crystal & symmetry & system & method & theoretical minimum vertical band gap [eV] \\
\hline
Mg2ZnO3 & Immm & at 8 GPa & DFT-HSE06 & 5.768 \\
MgZn2WN4 & I-42m & - & GW (G₀W₀@r2SCAN) & 3.654 \\